DFT results

According to DD-PBE0 on HSE06 geometries, O on N's site next to interstitial H in h-BN (space group P63/mmc) (at the measured lattice, charge +1, spin 1/2, about Cs symmetry, nucleus: H with 1 B at 1.35 Å, part of the defect and with the most spin) has an isotropic component of the ¹H hyperfine tensor of 755 MHz, an axial component b of the ¹H hyperfine tensor (with A∥ = a + 2b) of 13.4 MHz and a ∫(ρ↑ − ρ↓) dV over the atom's Voronoi cell of 0.348 electrons.
According to PBEsol on HSE06 geometries, a defect pair of interstitial hydrogen and aluminum on the zirconium site (Hᵢ–Al_{Zr}) in monoclinic ZrO₂ (space group P2₁/c, No. 14) (charge -1, spin 1/2, about C1 symmetry, nucleus: H with 1 O at 0.97 Å, part of the defect, 2.6 Å from the atom with the most spin) (remark: this charge is never the stable one) has an isotropic component of the ¹H hyperfine tensor of 2.90 MHz, an axial component b of the ¹H hyperfine tensor (with A∥ = a + 2b) of 1.62 MHz and a ∫(ρ↑ − ρ↓) dV over the atom's Voronoi cell of 0.007 electrons.
According to r2SCAN on HSE06 geometries, a defect pair of interstitial hydrogen and aluminum on the zirconium site (Hᵢ–Al_{Zr}) in HfZrO₄ (space group Pc, No. 7) (polar orthorhombic phase, Hf and Zr in alternate (001) planes, charge +1, spin 1/2, about C1 symmetry, nucleus: H with 1 O at 0.98 Å and 1 Hf at 2.46 Å, part of the defect, 3.36 Å from the atom with the most spin) (remark: a lower, rearranged state exists) has an isotropic component of the ¹H hyperfine tensor of -0.04 MHz, an axial component b of the ¹H hyperfine tensor (with A∥ = a + 2b) of 1.83 MHz and a ∫(ρ↑ − ρ↓) dV over the atom's Voronoi cell of 0.002 electrons.
At the HSE06 hybrid DFT level, Y on Al's site next to interstitial H in α-Al2O3 (space group R-3c) (charge 0, spin 1/2, about C1 symmetry, nucleus: H with 2 Al at 1.91 to 2.00 Å and 6 O at 2.00 to 2.11 Å, part of the defect and with the most spin) (remark: this charge is never the stable one) shows an isotropic component of the ¹H hyperfine tensor of 1413 MHz, an axial component b of the ¹H hyperfine tensor (with A∥ = a + 2b) of 7.41 MHz, a ∫(ρ↑ − ρ↓) dV over the atom's Voronoi cell of 0.662 electrons, a s-orbital spin population in the atom's PAW sphere of 0.367 electrons and a PAW-sphere p spin population of the atom of 0.001 electrons.
According to PBEsol on HSE06 geometries, a defect pair of interstitial hydrogen and titanium on the hafnium site (Hᵢ–Ti_{Hf}) in HfO₂ (space group Pca2₁, No. 29) (charge 0, spin 1/2, about C1 symmetry, nucleus: H with 1 O at 0.97 Å, 1 Ti at 2.30 Å and 1 Hf at 2.43 Å, part of the defect, 2.3 Å from the atom with the most spin) (remark: the electron may be partly the host's own) has an isotropic component of the ¹H hyperfine tensor of 3.94 MHz, an axial component b of the ¹H hyperfine tensor (with A∥ = a + 2b) of 6.64 MHz and a ∫(ρ↑ − ρ↓) dV over the atom's Voronoi cell of 0.013 electrons.